First-principles data

Calculations on the neutral As vacancy in ordered Sn3AsSe1.5S0.5 (P-1) (36-atom simulation cell) with DFT-PBEsol yield a D(E) averaged from about 0.4 eV below to about 0.4 eV above EF of 0.339 states/eV per atom. Calculations on a K substitutional on Ba in BaMg2Si2 (I4/mmm) (on 1 of 5 sublattice sites) with DFT-r2SCAN yield a D(E) averaged from about 0.4 eV below to about 0.4 eV above EF of 0.197 states/eV per atom.